Computed values

At the r²SCAN level, Ba2Ca3O5 (I4/mmm) shows a magnetic moment of 0.00 μB/atom.

According to r²SCAN, NbV5In2 (P-4m2) has a crystallographic density D<sub>x</sub> of 7.24 g/cm3, an energy above the lowest-energy combination of other phases of 119 meV atom⁻¹, a cohesive energy per atom of 4.30 eV/atom and a density of states at the Fermi level of 0.83 per eV per atom.

At the r²SCAN level, orthorhombic CuZnGaS<sub>3</sub> (I2<sub>1</sub>2<sub>1</sub>2<sub>1</sub>) shows an incompressibility of 83 GPa.

According to r2SCAN+rVV10, InGeSb (P3) (remark: the magnetic order is undecided) has a largest atomic magnetic moment of 0.17 μB, a net magnetization of 0.00 T and a magnitude of the spin polarization at the Fermi level of 18 %.

At the HSE06 level, monoclinic PdSiS<sub>3</sub> (C2/m) shows a computed direct gap E<sub>g</sub>^dir of 2.60 eV.

According to r²SCAN, hexagonal BaCO<sub>3</sub> (P-62m) has an electronic dielectric permittivity ε<sub>el</sub> (r2SCAN meta-GGA) of 2.95.

According to r²SCAN, cubic SrVO<sub>3</sub> (Pm-3m) has an incompressibility of 198 GPa.

At the G0W0 with the Bethe-Salpeter equation (from r2SCAN) level, monoclinic C<sub>12</sub>H<sub>8</sub>N<sub>4</sub>S<sub>2</sub> (P2<sub>1</sub>/c) shows a G0W0-BSE energy of the first direct exciton of 1.52 eV, a computed excitonic binding energy entering the optical bandgap of 0.41 eV and a binding energy E<sub>b</sub> of the lowest singlet exciton (G₀W₀ bands) of 0.41 eV.

At the r2SCAN+DMFT at 600 K with a fixed double counting, paramagnetic level, trigonal Li<sub>3</sub>Co<sub>3</sub>Ga<sub>4</sub> (P-3) (double counting: fixed, bands: r2scan, kelvin: 600) shows a computed paramagnetic-phase band gap from dynamical mean-field theory of 0.0 eV, a maximum persistent local moment μ<sub>loc</sub> (one Cartesian component, paramagnetic DMFT) of 0.55 μB and a largest single-axis instantaneous local moment from dynamical mean-field theory of 1.54 μB.

At the r²SCAN level, triclinic Pd<sub>2</sub>InF<sub>7</sub> (P-1) shows a crystallographic density D<sub>x</sub> of 5.88 g/cm3, an energy above the lowest-energy combination of other phases of 55 meV atom⁻¹ and a cohesive energy per atom of 3.59 eV/atom.

According to r2SCAN+rVV10, orthorhombic Zr<sub>3</sub>CO<sub>4</sub> (Cmcm) has a formation energy per atom of -2.96 eV/atom.

At the r2SCAN+U level, tetragonal SrMn<sub>3</sub>O<sub>4</sub> (P4/mmm) shows a magnetic moment of 0.00 μB/atom.